Simulation summary

## trigonal Si₃C (P3m1, no. 156), neutral silicon vacancy (site 1 of 9), 36-atom host supercell
PBE results
greatest distance moved by any host atom: 0.633 angstrom

## trigonal Ge₅Si₇ (P3m1, no. 156)
GFN1-xTB (tight binding) results
calculated E_gap (HOMO-LUMO): 0.196 eV

## hexagonal PbGe₂ (P-6m2, no. 187)
PBE results
DOS near EF (about ±0.4 eV): 0.246 states/eV per atom

## rhombohedral PbMgSeTe (R3m, no. 160), (11-20)-oriented surface, d_slab = 6.4 Å
r2SCAN results
CBM depth below vacuum: 3.81 eV